[RPBE//rev-vdW-DF2] the reaction AlH3(N(CH3)3)* → AlH3* + N(CH3)3* on Ru(0001) precovered with 5.9 Cl per nm², 1.02 nm² cell (remark: the barrier may be too high, as the path starts above the reactants' lowest state): intrinsic activation energy of the surface step, from the adsorbed reactant = 1.53 eV, ETS relative to the gas-phase reactant = -0.60 eV, coverage-induced shift of the transition-state energy from its clean-surface value, both relative to the gas phase = 1.23 eV
[r²SCAN+rVV10//rev-vdW-DF2] AlHF2(a) → AlHF(a) + F(a) on the Al-terminated (10-11) face of Ni2Al3 (remark: the same calculation in rev-vdW-DF2 missed its lab check): intrinsic activation energy of the surface step, from the adsorbed reactant = 0.64 eV, ETS relative to the gas-phase reactant = -1.96 eV
[r²SCAN+rVV10//rev-vdW-DF2] dissociation of Co(CH2CHCH2)(CO)3* into Co(CH2CHCH2)(CO)2* and CO* on the Si-terminated CoSi2(111) slab precovered by CH2CHCH2 at 6.1 per nm², 1.49 nm² cell (remark: the same calculation in rev-vdW-DF2 missed its lab check on clean surfaces' barriers; the surface itself rearranges; a lower path may have been missed): intrinsic activation energy of the surface step, from the adsorbed reactant = 1.62 eV, ETS relative to the gas-phase reactant = 0.91 eV
[rev-vdW-DF2] reaction HfHCpCl* → HfHCl* + (Cp)* on Hf/N-terminated HfN(100) (remark: this method missed its lab check; close to its periodic image, so may depend on the cell's size; a much lower path may exist; DFT didn't follow the whole path): intrinsic activation energy of the surface step, from the adsorbed reactant = 1.54 eV
[rev-vdW-DF2] surface reaction CH3CHCH2_ads → CH2CHCH2_ads + H_ads on single-crystal Rh(100) (remark: this method missed its lab check): intrinsic activation energy of the surface step, from the adsorbed reactant = 0.22 eV, ETS relative to the gas-phase reactant = -1.21 eV
[RPBE//rev-vdW-DF2] reaction SiH3CH3* → SiH2CH3* + H* on Si-terminated NiSi2(111) precovered with 5.2 CH2CHCH2 per nm², 1.15 nm² cell (remark: the surface itself rearranges; the layer has a lower arrangement that the search missed; the search may have missed a lower arrangement of the layer; the reactant is unbound in this method, so this means little): intrinsic activation energy of the surface step, from the adsorbed reactant = 2.18 eV
[r²SCAN+rVV10//rev-vdW-DF2] reaction Al(CH3CH(CH2)CH3)(iPr-amd)* → Al(CH3CH(CH2)CH3)* + iPr-amd* on Al-terminated NiAl(100), iPr-amd: N,N'-diisopropylacetamidinate (remark: the same calculation in rev-vdW-DF2 missed its lab check; DFT didn't follow the whole path): intrinsic activation energy of the surface step, from the adsorbed reactant = 1.09 eV
[optB88-vdW//rev-vdW-DF2] SiCl4(ads) → SiCl3(ads) + Cl(ads) on tetragonal WSi2(112) (Si termination, Cl precoverage 8.0 nm⁻²), 1.24 nm² cell (remark: the same calculation in rev-vdW-DF2 missed its lab check on clean surfaces' barriers; the surface itself rearranges; the layer has a lower arrangement that the search missed; the barrier may be too high, as the path starts above the reactants' lowest state; the layer rearranges into a higher form than its reference, and a lower one may exist; may include a further rebuilding of the surface): intrinsic activation energy of the surface step, from the adsorbed reactant = 3.02 eV
[optB88-vdW//rev-vdW-DF2] decomposition of *(CH3)2NNH2 to *N(CH3)2 and *NH2 on C6H6-modified Mo(110) (C6H6 coverage 1.7 nm⁻²), 1.75 nm² cell (remark: the same calculation in rev-vdW-DF2 missed its lab check on clean surfaces' barriers): intrinsic activation energy of the surface step, from the adsorbed reactant = 0.20 eV
[r²SCAN+rVV10//rev-vdW-DF2] SiHCl3* → SiHCl2* + Cl* on Ni-precovered Ni/Si-terminated NiSi(111) (7.8 Ni/nm²), 1.16 nm² cell (remark: the same calculation in rev-vdW-DF2 missed its lab check on clean surfaces' barriers; an adsorbed state may be short-lived; it may split as it lands; only an estimate, as no saddle converged): intrinsic activation energy of the surface step, from the adsorbed reactant = 0.17 eV
[RPBE//rev-vdW-DF2] surface reaction CH3F_ads → CH3_ads + F_ads on single-crystal Pt(111) (remark: the reactant is unbound in this method, so this means little): intrinsic activation energy of the surface step, from the adsorbed reactant = 2.05 eV
[rev-vdW-DF2] CH3N(CH2)CH3* → CH3N(CH2)CH2* + H* on θ-CuAl2(101) (Al/Cu-terminated) (remark: this method missed its lab check): intrinsic activation energy of the surface step, from the adsorbed reactant = 1.11 eV
[rev-vdW-DF2] elementary step Si3H8* → SiH3SiHSiH3* + H* on tetragonal MoSi2(112) (Si termination) with C6H6 pre-adsorbed at 1.8 per nm², 1.65 nm² cell (remark: this method missed its lab check on clean surfaces' barriers): intrinsic activation energy of the surface step, from the adsorbed reactant = 0.63 eV, ETS relative to the gas-phase reactant = -0.06 eV
[optB88-vdW//rev-vdW-DF2] dissociation of adsorbed AlH2(Me-amd) into adsorbed AlH2 and adsorbed Me-amd on Cu(111), Me-amd: N,N'-dimethylacetamidinate (remark: the same calculation in rev-vdW-DF2 missed its lab check; DFT didn't follow the whole path): intrinsic activation energy of the surface step, from the adsorbed reactant = 0.65 eV
[r²SCAN+rVV10//rev-vdW-DF2] surface reaction WOI3_ads → WI3_ads + O_ads on single-crystal W(110) (remark: the same calculation in rev-vdW-DF2 missed its lab check; further bonds break past the saddle): intrinsic activation energy of the surface step, from the adsorbed reactant = 0.14 eV
[r²SCAN+rVV10//rev-vdW-DF2] reaction CH2CC* → CHCC* + H* on Al-terminated D023-ZrAl3(110) (remark: the same calculation in rev-vdW-DF2 missed its lab check): intrinsic activation energy of the surface step, from the adsorbed reactant = 1.30 eV
[rev-vdW-DF2] fragmentation of surface-bound Mo(NH3)(PF3)4 into surface-bound Mo(NH3)(PF3)3 and PF3 on the (001) face of beta-Mo2N terminated by molybdenum and nitrogen (remark: this method missed its lab check; only an estimate, as no saddle converged): intrinsic activation energy of the surface step, from the adsorbed reactant = 0.28 eV
[rev-vdW-DF2] Ir(hfac)(CO)2* → Ir(CF3C(O)CC(CF3)O)(CO)2* + H* step on an iridium(211) surface precovered with 4.4 aluminum atoms per nm², 1.82 nm² cell, hfac: hexafluoroacetylacetonate (remark: this method missed its lab check on clean surfaces' barriers; it may split as it lands; the barrier may be too high, as the path starts above the reactants' lowest state): intrinsic activation energy of the surface step, from the adsorbed reactant = 1.44 eV
[RPBE//rev-vdW-DF2] elementary step COH* → CO* + H* at the Al/Ru-terminated (110) surface of RuAl: intrinsic activation energy of the surface step, from the adsorbed reactant = 0.92 eV
[rev-vdW-DF2] the reaction (Cp)* → CHCHCHCHCH* on Si-terminated Mo5Si3(110) (remark: this method missed its lab check): intrinsic activation energy of the surface step, from the adsorbed reactant = 0.64 eV
[r²SCAN+rVV10//rev-vdW-DF2] surface reaction SiIOCH3(a) → CH3O(a) + SiI(a) on ZrSi2(021) terminated by Si (cell with c < a < b) (remark: the same calculation in rev-vdW-DF2 missed its lab check): intrinsic activation energy of the surface step, from the adsorbed reactant = 0.75 eV
[RPBE//rev-vdW-DF2] Al(CH3)3* → Al(CH3)2* + CH3* step on a mixed Al/Sc-terminated Al3Sc(111) slab carrying 2.5 co-adsorbed acac per nm², 2.03 nm² cell, acac: acetylacetonate (remark: the layer rearranges into a higher form than its reference, and a lower one may exist; the reactant is unbound in this method, so this means little): intrinsic activation energy of the surface step, from the adsorbed reactant = 0.69 eV
[r²SCAN+rVV10//rev-vdW-DF2] decomposition of adsorbed SiH3CH3 to adsorbed SiH2CH3 and adsorbed H on silicon-terminated C54 TiSi2(111) with 10.3 preadsorbed chlorine atoms per square nanometer, 1.36 nm² cell (remark: the same calculation in rev-vdW-DF2 missed its lab check on clean surfaces' barriers; the surface itself rearranges; the layer rearranges into a lower form than its reference; the layer has a lower arrangement that the search missed; the barrier may be too high, as the path starts above the reactants' lowest state; counts from the reactant's rearranged layer; the top may be too high, as its layer is in a higher form than the reactant's; may include a further rebuilding of the surface): intrinsic activation energy of the surface step, from the adsorbed reactant = 1.61 eV
[RPBE//rev-vdW-DF2] the reaction SiH2Cl2* → SiH2Cl* + Cl* on Co/Si-terminated CoSi(100) precovered with 2.6 acac per nm², 1.56 nm² cell, acac: acetylacetonate (remark: it may split as it lands; the barrier may be too low, as DFT didn't follow the whole path; the reactant is unbound in this method, so this means little): intrinsic activation energy of the surface step, from the adsorbed reactant = 1.53 eV
[r²SCAN+rVV10//rev-vdW-DF2] Co(CO)4* ⟶ Co(CO)3* + CO* on Al/Co-terminated CoAl(110) with a CH3CH(CH2)CH3 areal density of 2.2 per nm², 0.91 nm² cell (remark: the same calculation in rev-vdW-DF2 missed its lab check on clean surfaces' barriers; it may split as it lands; the slab's lower magnetic state isn't used): intrinsic activation energy of the surface step, from the adsorbed reactant = 0.01 eV
[RPBE//rev-vdW-DF2] SiH3CH3* dissociation into SiH2CH3* and H* on Si-terminated Mo3Si(110) with 11.1 preadsorbed C atoms per nm², 1.35 nm² cell (remark: the surface itself rearranges; the layer rearranges into a lower form than its reference; an adsorbed state may be short-lived; it may split as it lands; the layer has a lower arrangement that the search missed; counts from the reactant's rearranged layer; may include a further rebuilding of the surface; the reactant is unbound in this method, so this means little): intrinsic activation energy of the surface step, from the adsorbed reactant = 0.64 eV
[optB88-vdW//rev-vdW-DF2] SiBrCl2* → SiCl2* + Br* on Si-terminated HfSi(210) (b < c < a) (remark: the same calculation in rev-vdW-DF2 missed its lab check): intrinsic activation energy of the surface step, from the adsorbed reactant = 0.04 eV
[optB88-vdW//rev-vdW-DF2] the reaction IrF6* → IrF5* + F* on Si-terminated IrSi(011) (axes b < a < c) precovered with 7.6 CH3 per nm², 1.57 nm² cell (remark: the same calculation in rev-vdW-DF2 missed its lab check on clean surfaces' barriers; the layer rearranges into a higher form than its reference, and a lower one may exist): intrinsic activation energy of the surface step, from the adsorbed reactant = 0.21 eV
[RPBE//rev-vdW-DF2] decomposition of adsorbed SiH2(CH3)2 to adsorbed SiH2CH3 and adsorbed CH3 on the Ni(111) surface (remark: the path may rise further; it probably has a faster way to split; only an estimate, as no saddle converged; further bonds break past the saddle; the reactant is unbound in this method, so this means little): intrinsic activation energy of the surface step, from the adsorbed reactant = 0.16 eV
[rev-vdW-DF2] the reaction ScCp2Cl* → ScCp2* + Cl* on Sc/Si-terminated ScSi(010) (axes c < a < b) (remark: this method missed its lab check): intrinsic activation energy of the surface step, from the adsorbed reactant = 0.27 eV, ETS relative to the gas-phase reactant = -2.19 eV
[RPBE//rev-vdW-DF2] the reaction SiH4* → SiH3* + H* on Ni-terminated δ-Ni2Si(100) (axes b < a < c) precovered with 13.4 Si per nm², 1.05 nm² cell (remark: the surface itself rearranges; the reactant is unbound in this method, so this means little): intrinsic activation energy of the surface step, from the adsorbed reactant = 0.68 eV
[rev-vdW-DF2] elementary step CH3(ads) → CH2(ads) + H(ads) on IrAl(110) terminated by both Al and Ir, at CH3 precoverage of 7.8 nm⁻², 1.02 nm² cell (remark: this method missed its lab check on clean surfaces' barriers): intrinsic activation energy of the surface step, from the adsorbed reactant = 0.67 eV, reverse activation barrier from the separately adsorbed products = 0.94 eV, coverage-induced shift of the transition-state energy from its clean-surface value, both relative to the gas phase = 1.27 eV